DFT results

According to LDA, monoclinic H4Si (C2/c, no. 15) (pressure: 2 GPa) has an effective mass of electrons of 0.68 m_e.

According to GGA-PBEsol, Rb3CrTe4 (I-43m) has a V/N of 39.4 Å³ per atom.